DFT results

HSE06 gives the (10-10) facet of AlY6Te2 in P-62m (thickness t = 7.1 Å) a density of states within about 0.2 eV of the Fermi level of 0.776 states/eV per atom.